zinc-blende GaAs (space group F-43m), Se on As's site next to a vacancy of Ga, charge 0, spin 1, about Cs symmetry, nucleus: As with 3 Ga at 2.44 to 2.46 Å, with the most spin, mean of 2 alike by DD-PBE0 on HSE06 geometries (remark: the ground state is unsure; the isotropic part lacks core polarization) => ⁷⁵As isotropic hfcc 144 MHz, ⁷⁵As anisotropic hyperfine constant b (A∥ = a + 2b) 61.6 MHz
gas-phase ligand exchange MoHCp(CO)3 + AlCl3 → MoHCl(CO)3 + AlCpCl2 by PBE0-D3(BJ)//ωB97X-D3(BJ) (remark: not checked against measurements) => enthalpy of the singlet transition state for step 1 of 2 relative to the separated reactants at 298 K 62.3 kJ mol⁻¹
CH2CF2* dissociation to CHCF2* + H* at the (100) surface of iridium by rev-vdW-DF2 => r(C···H) of the scissile bond in the transition structure 1.53 angstrom, imaginary frequency of the transition state (magnitude, rigid slab) 789 cm^-1, net atomic Bader charges summed over the adsorbate in the transition state -0.40 e, ΔZPE‡ (forward) -0.15 eV
gas-phase dissociation Zr(SiMe3)(OMe)3⁻ → Zr(OMe)3⁻ + SiMe3 by ωB97M-V//ωB97X-D3(BJ) (remark: not checked against measurements; the ion is at best metastable; a dipole-bound anion wouldn't show in this basis) => dissociation energy (T = 0 K) 2.28 eV
diamond-cubic germanium (space group #227), Si-N pair (Si_Ge–N_Ge), at the measured lattice, charge -1, Cs symmetry, local vibrational mode: the 4th highest of 5 by DFT (r2SCAN) => fraction of the mode's kinetic energy on a Ge atom 2.40 Å from the defect's Si atom 0.02, displacement angle θ relative to ⟨111⟩ (defect Si) 21 deg
amorphous In-Ga-Zn oxide (In:Ga:Zn = 5:1:3), Zn atom (bonded to 4 O; 2.71 Å from the defect) at an O vacancy with one H 3.0 Å away (charge -1; as H on metal; the missing O was bonded to 1 Ga and 2 Zn; the metals nearest to the vacant site are Ga at 1.6 Å, Zn at 1.7 Å, Zn at 2.0 Å, Zn at 3.0 Å and Zn at 3.2 Å) by HSE06 on r²SCAN geometries (remark: such values missed their lab check; a learned potential made the glass; it may ionize in a larger cell; metals trap two of the electrons, and in HSE06 such forms are almost never as stable as charge +1) => C_Q (e²qQ/h) of ⁶⁷Zn 25.0 MHz
rutile titanium(IV) oxide, Os substitutional on Ti (Os_Ti), μ_tot(q = +2) = 2 μB, μ_tot(q = +1) = 3 μB by hybrid DFT (HSE06) (remark: depends on the cell's size; the host also self-traps holes; from an extrapolated curve; such barriers missed their lab check, and real ones can be far lower) => Eb,p (classical, CC diagram, q = +1 before capture) 0.10 eV
Si0.5Ge0.5(100)-(2×1), with one Cl on each dimer atom, one impact of a neutral 50 eV Ar atom, incident at 75° from the normal, on a line that passes 1.85 Å from Cl 1.9 Å above the top and 1.08 Å from Cl 2.0 Å above the top, slab at 0 K, depths below the host's highest atom, negative above it by r²SCAN molecular dynamics (remark: one trajectory, not a mean) => rise in potential energy 0.8 fs into the simulation -0.02 eV, rise in potential energy 5 fs into the simulation -0.01 eV, rise in potential energy 9.2 fs into the simulation 0.01 eV, rise in potential energy 13.4 fs into the simulation 0.02 eV, rise in potential energy 17.6 fs into the simulation 0.00 eV, rise in potential energy 21.7 fs into the simulation -0.02 eV
beta-gallium sesquioxide (space group #12), O-H pair (O_i–H_i), μ_tot(q = +2) = 1 μB, μ_tot(q = +1) = 0 μB by DFT (r2SCAN) (remark: the pair isn't bound at some charges; from an extrapolated curve; such values missed their lab check) => lattice relaxation energy in charge state +2, starting from the relaxed structure of charge state +1 1.10 eV, electron–phonon coupling strength (Huang–Rhys factor) in charge state +2, from the geometry of charge state +1 34
hexagonal tantalum(III) nitride (space group #189), I interstitial defect (I_i), I kicks out one N and occupies its site, HI and H2 partial pressures of 1 bar each, neglecting compound formation by PBEsol on rescaled r²SCAN geometries (remark: not checked against measurements; the small cell strains the interstitial, raising its energy) => log10 of the iodine solubility (atoms per host atom) at 100 °C -169.2, log10 of the iodine solubility (atoms per host atom) at 400 °C -96.4, log10 of the iodine solubility (atoms per host atom) at 800 °C -62.5
W_ad on the Si-terminated tetragonal WSi2(112) slab already carrying Si adatoms at an areal density of 14.5 nm⁻², slab cell with a surface area of 1.24 nm² by rev-vdW-DF2 (remark: an adsorbed state may be short-lived; the search may have missed a lower arrangement of the layer) => d(W_ads–Si_surf), shortest 2.48 angstrom
GeH2(GeH3)-GeH3 + F⁻ reaction in water (Ge-Ge cleavage, Ge cluster model), 4 additional explicit water molecules, 1 M etchant, direct pathway without adduct formation by r²SCAN-D4/SMD//B3LYP-D4 (remark: this method missed its lab check) => Gibbs free energy of association of the separated reactants into the reactant complex at 25 °C 22.2 kJ mol⁻¹, Gibbs energy of the first intermediate relative to the separated reactants, with the bond broken and a new group on the center, 25 °C 132.9 kJ mol⁻¹, G(INT2) − G(separated reactants) at 25 °C (bond broken, new group on the center) 135.4 kJ mol⁻¹, Gibbs free energy change at 25 °C from the isolated reactants to the third transition state (transfer of hydrogen) 144.7 kJ mol⁻¹, ΔGPC relative to isolated reactants (T = 25 °C) 63.3 kJ mol⁻¹
CHCHCHCCHCH adsorbed on the Rh (100) facet by rev-vdW-DF2 => q_Bader(ads) -0.58 e, Δφ on adsorption at 1.16 nm² per adsorbate -0.70 eV, wavenumber of the stiffest harmonic adsorbate mode 3013 cm^-1
RhH(CO)4 + SiCl2 → Rh(SiHCl2)(CO)4 (insertion, gas phase) by transition-state theory with Eckart tunneling on r²SCAN-D4//ωB97X-D3(BJ) (remark: the same calculation in ωB97M-V missed its lab check on rates; may be far slower at low pressure) => log10 k at 100 °C (high-pressure limit, k in cm³ molecule⁻¹ s⁻¹) -20.4, log10 k at 200 °C (high-pressure limit, k in cm³ molecule⁻¹ s⁻¹) -19.3, log10 k at 300 °C (high-pressure limit, k in cm³ molecule⁻¹ s⁻¹) -18.5, log10 k at 400 °C (high-pressure limit, k in cm³ molecule⁻¹ s⁻¹) -17.9
bare Ag(111), surface Ag atom (bonded to H and 9 Ag; level with the adsorbate-free surface's top heavy atom; one of 4 alike) beside the adsorbed product of the step H2 → H* + H* (H2 dissociates at a bond to H), coverage 0.87 per nm² by r²SCAN on r²SCAN+rVV10 geometries (remark: the product may have lower forms) => Bader charge on Ag in the ground state 0.06 e, net Bader charge of the core-ionized silver atom, core-hole charge included 0.47 e
GaF3(01-12) slab at its fivefold-coordinated site, ligand transfer F* + AlCl(CH3)2 → Cl* + AlF(CH3)2, which hands Cl to a top Ga atom (originally bonded to 5 F; already with 2 Cl in place of as many F), 2.01 nm² slab cell by r²SCAN+rVV10 (remark: other bonds change too; the ligand ends on another atom) => ZPE(separated products) − ZPE(separated reactants) -0.01 eV
C diffusion along the coincidence interface of Ir(111) with N-terminated wurtzite AlN(000-1), matched at 4:3 surface cells, rotated by 30°, AlN strained by 1% and 1% by DFT (r2SCAN) (remark: this method missed its lab check; an idealized interface) => Ea along [-101], with any defect formation energy included 0.98 eV, Ea along [1-21], with any defect formation energy included 0.98 eV, change in diffusion activation energy from bulk to boundary (direction of lowest activation energy) -0.57 eV, minimum Qgb plus segregation energy, relative to lattice diffusion -2.28 eV
MgZnSe2 (space group P-4m2), Bi on Mg's site, an ordered alloy, with the pure elements as reservoirs by hybrid DFT (HSE06) (remark: a lower state may be missing; not checked against measurements) => ΔHf (EF = E_VBM + Eg/2) 3.29 eV, lowest-formation-energy charge state at midgap 1 e, ΔEf(q = +1) with the Fermi energy at the VBM 1.81 eV, ΔEf(q = 0) with the Fermi energy at the VBM 4.13 eV, ΔEf(q = -1) with the Fermi energy at the VBM 6.97 eV
cubic Y2O3 (space group Ia-3), interstitial O, net spin 1 μB at charge -1 and 0 μB at charge -2 by DD-r²SCAN (remark: one charge is never the lowest (negative U); the host also self-traps holes; such values missed their lab check) => FWHM at 0 K of the luminescence from hole capture by a centre of charge -2 0.51 eV
polar orthorhombic (Pca21) ZrO2 with Sn on 6.25% of the cation sites, (001) film at +2% biaxial strain, one quasi-random Zr30Sn2O64 cell, single domain, axis 1 the long one and 3 along the polarization as counted from fluorite by r²SCAN+rVV10 (remark: not checked against measurements) => elastic stiffness C44 81 GPa, elastic stiffness C55 60 GPa, elastic stiffness C66 95 GPa
polar Pca2₁ phase of HfO2 with 6.25 cat.% Ce, polar-phase (001) in-plane lattice, ε∥ = +3%, this phase in its lowest-energy epitaxial orientation, single quasirandom Hf30Ce2O64 supercell by DFT-PBEsol (remark: not checked against measurements) => pseudocubic lattice parameter, shortest axis 4.953 angstrom, intermediate axis length of the pseudocubic unit cell 5.197 angstrom, longest edge of the pseudocubic cell 5.405 angstrom
non-crystalline In–Ga–Zn oxide with [In]:[Ga]:[Zn] = 1:3:6, Zn atom (neighbours O at 1.99, 2.00 and 2.03 Å; H at 1.61 Å; nearest metal Zn at 2.89 Å; 1.61 Å from the defect) at an O vacancy holding one H (charge -1; as H on metal; the missing O was bonded to 2 Ga and 2 Zn; nearest metals Zn at 1.8 Å, Zn at 2.2 Å, Ga at 2.7 Å, Ga at 3.1 Å and Ga at 3.4 Å) by r²SCAN ΔSCF (remark: not checked against measurements; a learned potential made the glass; it may ionize in a larger cell; metals trap two of the electrons, and in HSE06 such forms are almost never as stable as charge +1; without the cell's charged background, about 0.2 eV higher per unit of positive charge) => Zn 2p core-level shift (CLS) from the mean Zn binding energy in the pristine film 0.32 eV
aqueous ZrF3-OZr(OH)3 + HF + H3O⁺ reaction (Zr–O cleavage, ZrO2 cluster model), route starting with metal binding of the new group, in 1 M pre-associated etchant with 3 extra explicit solvent waters by PBE0-D3(BJ)/SMD//B3LYP-D4 (remark: this method missed its lab check; includes the metal's uptake of water; the metal may hold too few waters; forms with a further bridge, which can be much lower, were left out) => activation free energy ΔG‡ from the isolated reactants to TS1 at 25 °C (H transfer with formation of the Zr-F bond) -72.9 kJ mol⁻¹, ΔG of the intermediate vs. separated reactants (bond intact, new ligand other than H2O on the metal, 25 °C) -140.4 kJ mol⁻¹, G_rel(TS2) at 25 °C (Zr–O bond rupture, isolated reactants = 0) -96.9 kJ mol⁻¹
AlN (space group P63mc), ordered alloy with O on 1 of 8 N sites, wurtzite structure, neutral Al8N7O cell of symmetry Cm, in shear on (10-10) along [-12-10], other stresses relaxed by RPBE (remark: may be of another magnetic state; the cell distorts with no load, and only one orientation of that was followed) => shear stress (true) at 1.4% applied shear strain 1.49 GPa, shear stress (true) at 3.5% applied shear strain 3.70 GPa, shear stress (true) at 5.2% applied shear strain 5.48 GPa, shear stress (true) at 6.1% applied shear strain 6.29 GPa
bare α-quartz SiO2(0001), closed by siloxane bridges, reaction H2 → H* + H* (dissociative adsorption), 1.44 nm² cell by HSE06-D3(BJ)//r²SCAN+rVV10 with a CCSD(T) cluster correction (remark: not checked against measurements) => E(pre-reaction complex) − E(surface) − E(gas-phase reactant) -0.05 eV
monoclinic zirconium(IV) oxide (space group #14), Ge-Ga pair (Ge_Zr–Ga_Zr), charge 0, spin 1/2, about C1 symmetry, nucleus: Zr with 7 O at 2.04 to 2.37 Å, 4.83 Å from the atom with the most spin by PBEsol on HSE06 geometries (remark: a lower, rearranged state exists) => CQ(⁹¹Zr) -33.2 MHz, atomic spin population (Voronoi partitioning) 0.000 electrons
gas-phase dissociative ionization e⁻ + BMe2(dmae) → BMe(dmae)⁺ + CH3 + 2 e⁻, dmae: 2-dimethylaminoethoxo by PBE0-D3(BJ)//ωB97X-D3(BJ) (remark: not checked against measurements) => 0 K thermochemical limit for the reaction 7.73 eV
non-crystalline In-Zn oxide of metal composition In:Zn = 1:5, O atom (bonded to 1 In and 2 Zn at 1.92 to 2.06 Å), defect-free, melt-quenched sample 4 by DFT (r2SCAN) (remark: such values missed their lab check; a learned potential made the glass) => ¹⁷O quadrupolar coupling constant C_Q 4.99 MHz, η (EFG) 0.69
4H-carborundum, Ag substitutional on Si (Ag_Si), polytype 4H, Si h-site, defect charge -1, spin 2S = 2, no carrier-phonon scattering, N_def = 1×10²⁰ cm⁻³ by HSE06 (partly with r²SCAN force constants) + T-matrix and Boltzmann transport (remark: the same calculation in r2SCAN missed its lab check on dopants that give free carriers; the defect's scattering is probably a little low; leaves out scattering by the defect's spin or reorientation; may not be converged in the phonon mesh; rough, as its electronic state depends on the k-points; the force constants are rough) => 300 K lattice thermal conductivity k⊥c 122 W/m·K, lattice thermal conductivity along the c axis at 300 K 113 W/m·K
non-crystalline Ga-Zn oxide of metal composition Ga:Zn = 1:1, O atom (bonded to 2 Ga and 2 Zn; 3.30 Å from the defect) at an O vacancy holding one H (charge -1; as H on metal; the missing O was bonded to 1 Ga and 2 Zn; nearest metals Ga at 1.7 Å, Zn at 2.0 Å, Zn at 2.3 Å, Zn at 2.8 Å and Ga at 3.6 Å) by DFT (r2SCAN) (remark: not checked against measurements; a learned potential made the glass; it may ionize in a larger cell; metals trap two of the electrons; without the cell's charged background, about 0.2 eV higher per unit of positive charge; with the core hole its sign may differ) => O 1s XPS binding energy shift (initial-state approximation) referenced to the mean of all O sites in the defect-free film 0.17 eV, initial-state ΔBE(O 1s) vs. the same atom without the defect 0.30 eV
O interstitial close to the Si(001)/HfO2 interface, 7.8 Å into the Si from interface 2, the lower (001) face of Si against HfO2, bonded to 2 Si at charge 0 by DFT (r2SCAN) (remark: one site in one model; shallow levels aren't counted) => most stable charge state over the full Si bandgap 0.00 e
solid Ca(C9H23N3)(C2H12B2N)2 (C9H23N3 has SMILES CN(C)CCN(C)CCN(C)C, C2H12B2N has SMILES [BH3-][N+]([BH3-])(C)C), molecular solid in P21/c, primitive cell of 4 formula units, assumed to pack like the corresponding barium compound by PBE0-D4//rev-vdW-DF2 (remark: the same calculation in rev-vdW-DF2 missed its lab check on differences between like compounds) => ΔE_sub (static, no vibrations) 130.1 kJ mol⁻¹, enthalpy of sublimation at 298 K, estimated as the static sublimation energy minus 2RT 125.1 kJ mol⁻¹, dispersion component (D4) of the static energy of sublimation 127.5 kJ mol⁻¹